Within r2SCAN, the (101) Cl₄GdLi surface (I4₁/a, #88) (Cl-terminated, with Li beneath, from the bulk band edges) is found to have an electron affinity χ of 4.59 eV.